DFT results

GGA-PBEsol gives Sc substituting for Ru in CsCl-type RuSi (space group Pm-3m) (1 in 16) a substitution energy of 2.03 eV. GGA-PBEsol gives the K_Sr defect in AuLaSrSTe₂ (space group Cmcm) (1 in 6) a substitution energy of 2.11 eV. HSE gives the P_Te defect in palladium bismuth telluride Pd₂BiTe₃ (space group P3̄m1) (1 in 18) a substitution energy of 0.83 eV. SevenNet-l3i5 (machine-learned potential) predicts that the Sn_Ge defect in LiNbO3-type ZnGeO₃ (space group R3c) (1 in 8) has a substitution energy of 0.00 eV. r²SCAN gives the Pd_Pt defect (site 1 of 3) in barium platinum gallium antimonide Ba₂Pt₄Ga₃Sb (space group C222) (1 in 12) a substitution energy of 0.19 eV. BEEF-vdW predicts that the In_Al defect in Cu-Ga-Al compound CuGa₄Al (space group I4/mcm) (1 in 4) (remark: doubtful: it includes the strain energy of another functional's geometry) has a substitution energy of 0.46 eV. DFT-LDA predicts that the Hf_Y defect (14-fold site) in Y-Ir compound Y₅Ir₃ (space group P6₃/mcm) (1 in 20) (remark: doubtful: it includes the strain energy of another functional's geometry) has a substitution energy of -0.05 eV. DFT-LDA predicts that As substituting for Te (next to 2 Hg and 2 Zn) in Hg2Zn2SeTe3 (space group P-4m2) (1 in 12) (remark: doubtful: it includes the strain energy of another functional's geometry) has a substitution energy of 0.77 eV. OFR2 predicts that the Y_Cr defect (12-fold site) in Cr (space group Pm3̄n) (1 in 32) has a substitution energy of 4.50 eV. optPBE-vdW gives the Cd_Hf defect in 1T-HfTe₂ (1 in 9) a substitution energy of 2.67 eV. GGA-PBEsol gives the K_Cs defect in cesium ytterbium chloride CsYbCl₃ (space group R3̄m) (1 in 7) a substitution energy of 0.49 eV. DFT-LDA predicts that the W_Si defect in tantalum silicide TaSi₂ (space group P3₂12) (1 in 18) (remark: doubtful: it includes the strain energy of another functional's geometry) has a substitution energy of 2.64 eV.